Computed values

alpha-Al2O3 (space group R-3c), Si on Al's site next to Zr on Al's site, charge 0 | DFT (r2SCAN) (remark: such values missed their lab check) | O 1s binding-energy shift from the defect-free crystal in the initial-state approximation (average of 3 atoms 1.9 Å from the defect center): -0.78 eV | O 1s binding-energy shift from the defect-free crystal in the initial-state approximation (average of 3 atoms 2.5 Å from the defect center): 0.90 eV | O 1s binding-energy shift from the defect-free crystal in the initial-state approximation (average of 3 atoms 3.1 Å from the defect center): -0.37 eV
magnesium oxide, Al–Ga defect pair (Al_{Mg}–Ga_{Mg}), charge state 0 | DFT (r2SCAN) (remark: such values missed their lab check) | O 1s binding-energy shift from the defect-free crystal in the initial-state approximation (average of 2 atoms 1.5 Å from the defect center): -0.01 eV | O 1s binding-energy shift from the defect-free crystal in the initial-state approximation (average of 2 atoms 2.5 Å from the defect center): 0.45 eV | O 1s binding-energy shift from the defect-free crystal in the initial-state approximation (average of 2 atoms 2.7 Å from the defect center): -0.43 eV | O 1s binding-energy shift from the defect-free crystal in the initial-state approximation (average of 2 atoms 3.3 Å from the defect center): 0.36 eV | O 1s binding-energy shift from the defect-free crystal in the initial-state approximation (average of 2 atoms 3.5 Å from the defect center): -0.41 eV
monoclinic ZrO2 (space group P21/c), Ti on Zr's site next to interstitial O, charge 0 | DFT (r2SCAN) (remark: such values missed their lab check) | initial-state O 1s BE shift vs. pristine bulk (one atom, 2.9 Å from defect center): -0.23 eV | initial-state O 1s BE shift vs. pristine bulk (one atom, 3.1 Å from defect center): 0.23 eV | initial-state O 1s BE shift vs. pristine bulk (one atom, 3.2 Å from defect center): -0.07 eV | initial-state O 1s BE shift vs. pristine bulk (one atom, 3.4 Å from defect center): 0.18 eV | initial-state O 1s BE shift vs. pristine bulk (one atom, 3.5 Å from defect center): -0.04 eV | initial-state O 1s BE shift vs. pristine bulk (one atom, 3.8 Å from defect center): 0.00 eV
monoclinic gallium oxide, Al–Li defect pair (Al_{Ga}–Li_{Ga}), charge state -2, at the Ga site coordinated by 6 O at 1.94–2.07 Å | DFT (r2SCAN) (remark: such values missed their lab check) | initial-state O 1s BE shift vs. pristine bulk (one atom, 1.2 Å from defect center): -1.98 eV | initial-state O 1s BE shift vs. pristine bulk (one atom, 1.5 Å from defect center): -1.55 eV | initial-state O 1s BE shift vs. pristine bulk (one atom, 2.4 Å from defect center): -0.78 eV | oxygen 1s initial-state core-level shift (CLS) in binding energy with respect to the pristine crystal, for the one atom with the lower value among 2 inequivalent types 2.5 Å from the center of the defect: -1.64 eV | O 1s BE shift vs. defect-free bulk in the initial-state approximation (single atom 2.5 Å from the defect centre, higher-valued of 2 environments at this distance): -0.86 eV | initial-state O 1s BE shift vs. pristine bulk (one atom, 2.6 Å from defect center): -1.41 eV
rhombohedral perovskite lanthanum aluminate, Si–H defect pair (Si_{Al}–H_{i}), charge state 0 | DFT (r2SCAN) (remark: such values missed their lab check) | initial-state O 1s BE shift vs. pristine bulk (one atom, 1.1 Å from defect center): -0.28 eV | initial-state O 1s BE shift vs. pristine bulk (one atom, 1.7 Å from defect center): 0.34 eV | initial-state O 1s BE shift vs. pristine bulk (one atom, 2.2 Å from defect center): 0.29 eV | initial-state O 1s BE shift vs. pristine bulk (one atom, 2.5 Å from defect center): 0.29 eV | initial-state O 1s BE shift vs. pristine bulk (one atom, 2.9 Å from defect center): 0.11 eV | oxygen 1s initial-state core-level shift (CLS) in binding energy with respect to the pristine crystal, for the one atom with the lower value among 2 inequivalent types 3.1 Å from the center of the defect: 0.12 eV
cubic yttrium oxide, Hf–vacancy defect pair (Hf_{Y}–V_{Y}), charge state -2, on the Y site with 6 O neighbors at 2.28 Å and the Y site with 6 O neighbors at 2.25–2.33 Å | DFT (r2SCAN) (remark: such values missed their lab check) | initial-state O 1s BE shift vs. pristine bulk (one atom, 3.3 Å from defect center): -1.21 eV | initial-state O 1s BE shift vs. pristine bulk (one atom, 3.8 Å from defect center): -0.20 eV | initial-state O 1s BE shift vs. pristine bulk (one atom, 4.1 Å from defect center): -1.25 eV | initial-state O 1s BE shift vs. pristine bulk (one atom, 4.2 Å from defect center): -1.25 eV
monoclinic HfO2 (space group P21/c), Ba on Hf's site next to Si on Hf's site, charge -2 | DFT (r2SCAN) (remark: such values missed their lab check) | initial-state O 1s BE shift vs. pristine bulk (one atom, 1.1 Å from defect center): -0.95 eV | initial-state O 1s BE shift vs. pristine bulk (one atom, 1.9 Å from defect center): -0.05 eV | initial-state O 1s BE shift vs. pristine bulk (one atom, 2.2 Å from defect center): 0.17 eV | initial-state O 1s BE shift vs. pristine bulk (one atom, 2.7 Å from defect center): -0.71 eV | oxygen 1s initial-state core-level shift (CLS) in binding energy with respect to the pristine crystal, for the one atom with the lower value among 2 inequivalent types 3.2 Å from the center of the defect: -0.65 eV | O 1s BE shift vs. defect-free bulk in the initial-state approximation (single atom 3.2 Å from the defect centre, higher-valued of 2 environments at this distance): -0.24 eV
HfZrO4 (space group Pc), N on O's site next to Ta on Hf's site, polar orthorhombic phase, Hf and Zr in alternate (001) planes, charge 0, on the O site with 2 Hf at 2.13 to 2.25 Å and 2 Zr at 2.13 to 2.26 Å | DFT (r2SCAN) (remark: such values missed their lab check) | initial-state O 1s BE shift vs. pristine bulk (one atom, 2.1 Å from defect center): 0.17 eV | O 1s binding-energy shift from the defect-free crystal in the initial-state approximation (average of 2 atoms 2.2 Å from the defect center): 0.11 eV | oxygen 1s initial-state core-level shift (CLS) in binding energy with respect to the pristine crystal, for the one atom with the lower value among 2 inequivalent types 2.6 Å from the center of the defect: 0.22 eV | O 1s BE shift vs. defect-free bulk in the initial-state approximation (single atom 2.6 Å from the defect centre, higher-valued of 2 environments at this distance): 0.34 eV | initial-state O 1s BE shift vs. pristine bulk (one atom, 2.9 Å from defect center): 0.14 eV | initial-state O 1s BE shift vs. pristine bulk (one atom, 3.1 Å from defect center): -0.06 eV